## ZnO, N_O–V_O pair, charge +2, Cs symmetry, local vibrational mode: the only one
r2SCAN results
share of the mode's kinetic energy (on the defect's N): 0.88
share of the mode's kinetic energy (on a Zn 1.87 Å from the defect's N): 0.06
share of the mode's kinetic energy (on a Zn 1.93 Å from the defect's N): 0.03
angle of the motion from the c axis (for the defect's N): 39 degrees

## wurtzite BeO, H_i–H_i pair, charge 0, C3v symmetry, local vibrational mode: the highest of 3, mainly a stretch of H-H
r2SCAN results
share of the mode's kinetic energy (on the other of the defect's two H): 0.51
share of the mode's kinetic energy (on one of the defect's two H): 0.48
angle of the motion from the c axis (for the other of the defect's two H): 0 degrees

## Ge, C_Ge–H_i pair, at the measured lattice, charge 0, C3v symmetry, local vibrational mode: the 4th highest of 4
r2SCAN results
share of the mode's kinetic energy (on the defect's C): 0.84
share of the mode's kinetic energy (on the defect's H): 0.07
share of the mode's kinetic energy (on a Ge 2.06 Å from the defect's C, the highest in share of 3 such): 0.02
share of the mode's kinetic energy (on a Ge 2.06 Å from the defect's C, the 2nd highest in share of 3 such): 0.02
share of the mode's kinetic energy (on a Ge 2.06 Å from the defect's C, the 3rd highest in share of 3 such): 0.02
angle of the motion from a ⟨111⟩ direction (for the defect's C): 0 degrees

## GaSb, Si_Sb–V_Sb pair, charge 0, C1 symmetry, local vibrational mode: the highest of 3
r2SCAN results
share of the mode's kinetic energy (on the defect's Si): 0.80
share of the mode's kinetic energy (on a Ga 2.39 Å from the defect's Si): 0.13
share of the mode's kinetic energy (on a Ga 2.43 Å from the defect's Si, the higher in share of 2 such): 0.04
share of the mode's kinetic energy (on a Ga 2.43 Å from the defect's Si, the lower in share of 2 such): 0.02
angle of the motion from a ⟨100⟩ direction (for the defect's Si): 14 degrees

## Si, S_Si–C_i pair, charge +1, Cs symmetry, local vibrational mode: the 2nd highest of 2
r2SCAN results
share of the mode's kinetic energy (on the defect's C): 0.80
share of the mode's kinetic energy (on the defect's S): 0.09
share of the mode's kinetic energy (on a Si 1.89 Å from the defect's C): 0.09
share of the mode's kinetic energy (on a Si 1.88 Å from the defect's C): 0.02
angle of the motion from a ⟨111⟩ direction (for the defect's C): 14 degrees

## GaP, Si_Ga–V_Ga pair, charge -2, Cs symmetry, local vibrational mode: the highest of 4, mainly a stretch of P-Si
r2SCAN results
share of the mode's kinetic energy (on the defect's Si): 0.59
share of the mode's kinetic energy (on a P 2.23 Å from the defect's Si): 0.29
share of the mode's kinetic energy (on a P 2.30 Å from the defect's Si): 0.06
angle of the motion from a ⟨111⟩ direction (for the defect's Si): 16 degrees

## cubic Y2O3 (space group Ia-3), Al_Y–N_O pair, charge +3, C1 symmetry, local vibrational mode: the 2nd highest of 6
r2SCAN results
share of the mode's kinetic energy (on an O 1.76 Å from the defect's Al): 0.44
share of the mode's kinetic energy (on the defect's Al): 0.39
share of the mode's kinetic energy (on an O 1.77 Å from the defect's Al): 0.11
angle of the motion from a ⟨110⟩ direction (for the defect's Al): 6 degrees

## InP, O_P–P_In pair, charge +1, C3v symmetry, local vibrational mode: the 6th highest of 7 found about its light atoms, in a phonon gap
r2SCAN results
remark: further local modes may be missing
share of the mode's kinetic energy (on an In 2.17 Å from the defect's O, the 3rd highest in share of 3 such): 0.02
angle of the motion from a ⟨111⟩ direction (for the defect's P): 2 degrees

## wurtzite AlN (space group P63mc), C on N's site next to Ca on Al's site, charge +4, C1 symmetry, local vibrational mode: the only one, mainly a stretch of N-C
r2SCAN results
share of the mode's kinetic energy (on the defect's C): 0.58
share of the mode's kinetic energy (on an N 1.17 Å from the defect's C): 0.42
angle of the motion from the c axis (for the defect's C): 66 degrees

## ZnSe, Al_Zn–H_i pair, charge 0, C3v symmetry, local vibrational mode: the 3rd highest of 3, 2-fold degenerate
r2SCAN results
share of the mode's kinetic energy (on the defect's Al): 0.81
share of the mode's kinetic energy (on a Se 2.44 Å from the defect's Al, the highest in share of 3 such): 0.05
share of the mode's kinetic energy (on a Se 2.44 Å from the defect's Al, the 2nd highest in share of 3 such): 0.05
share of the mode's kinetic energy (on a Se 2.44 Å from the defect's Al, the 3rd highest in share of 3 such): 0.05

## AlAs, C_As–Te_As pair, charge 0, Cs symmetry, local vibrational mode: the 5th highest of 13 found about its light atoms, mostly of atoms other than the defect's C, in a phonon gap
r2SCAN results
remark: further local modes may be missing
share of the mode's kinetic energy (on an Al 2.00 Å from the defect's C): 0.29
share of the mode's kinetic energy (on a nearby Al): 0.07
share of the mode's kinetic energy (on an Al 2.03 Å from the defect's C, the higher in share of 2 such): 0.06
share of the mode's kinetic energy (on an Al 2.03 Å from the defect's C, the lower in share of 2 such): 0.06

## 2H-WS2 (space group P63/mmc), Mo on W's site next to interstitial H, 2H polytype, at the measured lattice, charge +1, Cs symmetry, local vibrational mode: the highest of 5
r2SCAN results
share of the mode's kinetic energy (on the defect's H): 1
angle of the motion from the c axis (for the defect's H): 90 degrees